First-principles data

| Crystal | Symmetry | System | Method | Remark | Isotropic ¹⁷O hyperfine coupling a [MHz] | Axial ¹⁷O hyperfine coupling b (A∥ = a + 2b) [MHz] | Quadrupole coupling eQVzz/h of ¹⁷O [MHz] | Net spin on the atom (in its Voronoi cell) [electrons] |
|---|---|---|---|---|---|---|---|---|
| HfO2 | Pca21 | Sr_Hf defect, charge -1, spin 1/2, about C1 symmetry, nucleus: O with 1 O at 2.07 Å, 2 Hf at 2.08 Å and 1 Sr at 2.33 Å, with the most spin | PBEsol on HSE06 geometries | this charge is never the stable one; the electron may be partly the host's own | -35.0 | -78.5 | -7.53 | 0.496 |